DFT results

compound; functional; remark; result
Ir diffusion in bulk hcp Ru; RPBE; the same calculation in r2SCAN missed its lab check; Arrhenius activation energy for diffusion, including any point-defect formation term 5.02 eV
Al diffusion along the Σ9 (114)[1-10] symmetric tilt grain boundary in fcc Cu; DFT (r2SCAN); this method missed its lab check; "diffusion activation energy along [1-10], including any defect formation 1.53 eV; diffusion activation energy along [22-1], including any defect formation 1.61 eV"
O diffusion along the Σ5 (310)[001] symmetric tilt grain boundary in fcc Ir; DFT (r2SCAN); this method missed its lab check; "diffusion activation energy along [001], including any defect formation 1.42 eV; diffusion activation energy along [1-30], including any defect formation 1.03 eV; activation energy in the easiest direction minus the bulk value -1.84 eV; lowest grain-boundary diffusion activation energy relative to bulk, including the segregation energy -3.34 eV"
C diffusion along the Σ11 (113)[1-10] symmetric tilt grain boundary in bcc Mo; RPBE; the same calculation in r2SCAN missed its lab check; "diffusion activation energy along [1-10], including any defect formation 1.82 eV; diffusion activation energy along [33-2], including any defect formation 4.00 eV; activation energy in the easiest direction minus the bulk value 0.58 eV; lowest grain-boundary diffusion activation energy relative to bulk, including the segregation energy -2.20 eV"